Computed values

crystal; symmetry; system; functional; remark; result
ZrCp(NMe2)3 adsorbed on bare bixbyite In2O3(111); -; coverage 0.56 per nm², intact; r²SCAN+rVV10; not checked against measurements; E_ad (negative values indicate attraction to the surface) -2.91 eV
hexagonal molybdenum monophosphide (MoP); P-6m2; O_i migration, at the top of the highest barrier on the 3D diffusion pathway, 1 P and 1 Mo neighboring O; r2SCAN meta-GGA; rough, from a coarse k-mesh; relaxation volume 11.1 Å^3
gas-phase dissociative ionization e⁻ + Mo(CO)5(NMe3) → Mo(CO)5⁺ + NMe3 + 2 e⁻; -; -; PBE0-D3(BJ)//ωB97X-D3(BJ); not checked against measurements; thermodynamic threshold energy at 0 K 9.60 eV
oxygen vacancy near the interface between amorphous Al2O3 and ZnO(11-20); -; site with bonds to 3 Al in the amorphous Al2O3 layer, 1.7 Å from interface 1, E_F at the top of the ZnO valence band, with respect to O2 molecules; HISS; "one site in one model; not checked against measurements"; "formation energy for a defect charge of +1 3.06 eV; formation energy for a defect charge of 0 6.65 eV"
gaseous SiF4(NHMe2); -; name: (dimethylamine)tetrafluorosilicon; CCSD(T)//ωB97X-D3(BJ); "not checked against measurements; the ion is at best metastable"; anion vertical detachment energy (anion consists of loosely bound fragments) 2.57 eV
a shorted capacitor of polar (Pca21) ZrO2 (111) between Ru(0001) electrodes; -; 6 cation planes thick, hcp Ru strained to fit the film, abrupt single-domain model, polarization counted from cubic fluorite, with 1/2 O added for each outermost cation at its top interface; LDA on r²SCAN+rVV10 geometries; "not checked against measurements; such voltages were far off in lab checks, mostly with the wrong sign"; built-in voltage (Φ_Bn,top − Φ_Bn,bottom)/q at D = 0 0.30 V
bond scission of adsorbed CH2C(O)CHCO that gives CHC(O)CHCO* and H* on rhodium (100); -; -; rev-vdW-DF2; this method missed its lab check; activation energy (E_a) relative to the adsorbed reactant state 0.96 eV
o-ZrO2 (Pca2_1) anion-doped with Se on 6.25% of the anion sublattice; -; unclamped Zr32O60Se4 supercell, homogeneous polarization inversion via centrosymmetric Pbcm, O shifting across the cation planes; DFT (PBEsol); not checked against measurements; "switching barrier E_b 68.7 meV per formula unit; energy difference between the reversed and initial states at fixed dopant positions -0.4 meV per formula unit; spontaneous polarisation along c, taken as half the switched charge 55.8 μC cm⁻²"
hydroxylated α-Al2O3(0001) surface with 15.3 bridging OH groups per nm²; -; band of the antisymmetric Ru-C stretch of CH bonded to two C and Ru (2 modes per cell) at the reacting site after the step O-H* + RuCp2 → O-Ru(C5H5)* + CpH, A_cell = 1.4 nm²; rev-vdW-DF2; "not checked against measurements; the product may have lower forms; less sure, as it couples to atoms that were held"; integrated IR absorption intensity per cell, polarised along the surface normal 0.0 km/mol
clean (111) surface of Cu2O; -; "surface Cu atom (bonded to H and O, and to C of the adsorbate; 0.6 Å below the adsorbate-free surface's top heavy atom) beside reacted AlEt3 (split into C4H10Al (on Cu and O) and C2H5O (with O from the slab, with no bond to the surface)), surface coverage 0.81 nm⁻²"; r²SCAN+rVV10; "another termination may be more stable; the surface is metastable, as it has a lower form; other products may be lower"; "interatomic distance between bonded Cu and H atoms 1.80 Å; interatomic distance between bonded Cu and O atoms 1.86 Å; d(Cu–C_ads) 2.23 Å"
Si on C's site near the interface of nitrided SiO2 on the polar faces of 4H-SiC; -; 0.7 Å into the 4H-SiC from interface 1, the Si face, (0001), of 4H-SiC against nitrided SiO2, at a site bonded to 4 Si; HSE06 hybrid DFT; "one site in one model; includes a wider rearrangement of the stack; this method missed its lab check"; "E(+2/+1) − E_V in terms of the 4H-SiC valence band edge 0.02 eV; thermodynamic charge-transition level ε(+2/+1) below the conduction-band minimum of 4H-SiC 3.11 eV; +2/+1 CTL referenced to the VBM of amorphous SiO2 2.57 eV; E_c − E(+2/+1), amorphous SiO2 4.90 eV; E(+1/0) − E_V in terms of the 4H-SiC valence band edge 1.35 eV; thermodynamic charge-transition level ε(+1/0) below the conduction-band minimum of 4H-SiC 1.79 eV"
C on N's site with added H near the interface of Si3N4 on the polar faces of GaN; -; 1.4 Å into the GaN from interface 1, the Ga face, (0001), of GaN against Si3N4; r2SCAN meta-GGA; "one site in one model; shallow levels aren't counted; its depth differs with its charge"; thermodynamically stable charge state for all Fermi levels in the GaN gap 0.00 e